DFT results

We ran r²SCAN on IrAl (space group Pm-3m) (remark: not checked against measurements) and found that its bulk ballistic conductance per unit area along [010] at 300 K is 0.322 ×10¹⁵ S/m².
When the reaction Si-CH3 + HCl → Si-Cl + CH4 of one molecule with one Si-CH3 bond in porous organosilicate glass (SiCOH) with two methyl groups to three Si (modelled as Si27C18O45H54) (at one 1.84 Å bond picked for a low transition state, with the attacked Si bonded to O at 1.62, O at 1.62, O at 1.63 and C at 1.84 Å, and the leaving C to 3 H and 1 Si at angles of 111°, 111° and 112° to the bond) is calculated with r²SCAN+rVV10 (remark: the glass is a bond-switching model), the zero-point shift in the energy of the molecular precursor state at the bond (free gas and empty glass as reference) is 0.05 eV, the transition-state ΔZPE with respect to the free molecule and the bare glass is 0.06 eV and the zero-point contribution to the reaction energy (referenced to the isolated molecule and the empty glass, by-product in the gas phase) is 0.08 eV.
We ran rev-vdW-DF2//r²SCAN+rVV10 on the reaction SiHCl3(g) → SiHCl2* + Cl* (dissociative adsorption) at the two atoms of one dimer (bare Si and bare Si) on H-terminated Si0.5Ge0.5(001)-(2×1) apart from the reaction site (surface supercell of 2.46 nm²) (remark: not checked against measurements; one random arrangement of the alloy) and found that its precursor-state adsorption energy before reaction (negative = bound) is -0.40 eV and its product energy referenced to the separated reactants is -2.23 eV.
We ran r²SCAN+rVV10 on the band of the rock of SiH3 bonded to Si (2 modes per cell) at the reacting site after the step Si2H6(g) → Si2H5* + H* (at two bonded surface atoms (bare Ge and bare Ge)) on otherwise H-terminated Si(110) (simulation cell of 1.3 nm²) (remark: the product may have lower forms) and found that its fraction of the band's vibrational character from the assigned motion is 68 %.
When a substitutional nitrogen impurity (N_O) in an amorphous oxide of In and Ga in the atomic ratio 2:1 (on a threefold O site with Ga (1.85, 1.87 Å) and In (2.30 Å) neighbors in the defect-free host, Fermi energy at the conduction band edge, with respect to ½N2 and ½O2) is calculated with HSE06 (remark: a learned potential made the glass; not checked against measurements, and a related check on crystals missed; a single hole may be bound too weakly; one site in one model; may include the glass's own relaxation), the energy required to form the defect in charge state 0 is 4.46 eV.
When an I atom (bonded to Ti; accepting an H bond from O; one of 2 alike) of intact adsorbed TiI4 on amorphous SiO2 with 4.1 OH per nm² (coverage 0.69 per nm²) is calculated with HSE06 ΔSCF on r²SCAN+rVV10 geometries (remark: not checked against measurements; one small patch, and a learned potential made the glass; the surface is metastable, as it has a lower form), the core-level I 3d5/2 binding-energy shift (relative to I bonded to Ti in gaseous titanium tetraiodide) is -1.40 eV.
When an extra Na atom in amorphous GeO2 (charge +1, Fermi level at mid-gap, mean over cells' lowest sites) is calculated with PBEsol on r²SCAN geometries (remark: not checked against measurements; a learned potential made the glass), the formation energy with μ_Na = E(bulk Na) is -3.21 eV and the incorporation energy relative to an isolated Na atom is -4.36 eV.
When silicon-doped wurtzite Al0.67Sc0.33N (6.25% of the cation sites) with 2.08% compensating cation vacancies (unstressed, disorder represented by a single Al28Sc16Si3N48 quasirandom cell) is calculated with r²SCAN+rVV10, the CN_eff(Al) is 3.9, the mean bond distance of Al to its bonded neighbours is 1.902 Å, the CN_eff(Sc) is 4.0, the mean bond distance of Sc to its bonded neighbours is 2.077 Å, the CN_eff(Si) is 3.9 and the mean bond distance of Si to its bonded neighbours is 1.768 Å.
We ran r²SCAN+rVV10 on AlMe3 adsorbed on bare Re(0001) (non-dissociative adsorption, θ = 0.95 nm⁻²) (remark: this method missed its lab check; counts from the monomer, though the vapour can be largely dimers) and found that its ΔE_ads (negative means binding) is -2.19 eV.
When Cu vacancy in CuAl (space group C2/m) (site of multiplicity 2 and symmetry 2/m, cell with β = 125°) is calculated with RPBE + dilute-defect thermodynamics (remark: the same calculation in r2SCAN missed its lab check on diffusion in compounds), the effective defect formation energy E_f,eff from the local Arrhenius slope of concentration at 300 °C, stoichiometric compound is 0.59 eV, the Arrhenius formation energy at 300 °C in Al-rich material (0.2 at.% excess Al) is 0.33 eV and the Arrhenius formation energy at 300 °C in Cu-rich material (0.2 at.% excess Cu) is 0.76 eV.
We ran rev-vdW-DF2 on the reaction Ru(hfac)* → Ru(CF3C(O)CC(CF3)O)* + H* on Ru(0001) (hfac: hexafluoroacetylacetonate) and found that its carbon-hydrogen distance in the activated complex (bond being broken) is 1.58 Å, its magnitude of the imaginary vibrational wavenumber at the saddle point, slab kept rigid is 860 cm⁻¹, its net charge on the adsorbate at the saddle point (Bader partitioning) is -1.10 e and its ZPE correction to the forward barrier is -0.17 eV.
When SiH2Cl2 adsorbed on Ni/Si-terminated NiSi(111) precovered with 0.6 iPr-dad per nm² (1.54 nm² cell, iPr-dad: 1,4-diisopropyl-1,4-diazabutadiene) is calculated with rev-vdW-DF2, the d_Cl–Si of the adsorbed species is 2.07 Å and the largest Si-H bond length inside the adsorbate is 1.49 Å.
When N/Ti(0001) (single adatom) is calculated with PBEsol (remark: not checked against measurements; the program warned about an electronic state), the adatom adsorption energy, E_ads = E(slab+atom) − E(slab) − E(atom) is -8.556 eV.
When an unsupported (100) nanosheet comprising 6 cationic layers of orthorhombic Pca21-ZrO2 (polar axis along c, 1 O replaced by NH on each surface per 26 Å² cell) is calculated with HSE06 on r²SCAN+rVV10 geometries (remark: not checked against measurements; sensitive to the arrangement of H; the k-mesh can miss a band edge), the mean ionization potential (IP) of the top and bottom surfaces is 6.27 eV, the EA (average of both surfaces) is 2.28 eV and the computed E_gap (counting any surface states) is 3.99 eV.
When an O atom (bonded to 2 In and 1 Ga; 3.16 Å from the defect) at an O vacancy (charge +2; the missing O was bonded to 2 In and 1 Zn; nearest metals In at 2.5 Å, Zn at 2.6 Å, In at 2.7 Å, Ga at 3.3 Å and Ga at 3.6 Å) in amorphous InGaZnO4 of low density (4.75 g/cm³) is calculated with r²SCAN (remark: not checked against measurements; a learned potential made the glass; the structure isn't a minimum in HSE06; includes a lasting rearrangement of the glass; without the cell's charged background, about 0.2 eV higher per unit of positive charge; with the core hole its sign may differ), the O 1s binding energy shift in the initial-state approximation, relative to the O mean in the pristine film is 0.01 eV and the initial-state O 1s core-level shift (CLS) from the same atom's binding energy in the pristine structure is 0.19 eV.
When an O atom (bonded to 2 In and 1 Zn; 3.01 Å from the defect) at an O vacancy holding one H (charge +1; as H on metal; the missing O was bonded to 2 In and 1 Zn; nearest metals Zn at 1.8 Å, In at 2.0 Å, In at 2.3 Å, In at 3.3 Å and Zn at 3.5 Å) in amorphous 2:1:3 indium-gallium-zinc oxide is calculated with HSE06 on r²SCAN geometries (remark: such values missed their lab check; a learned potential made the glass), the NQCC C_Q for ¹⁷O is 5.49 MHz.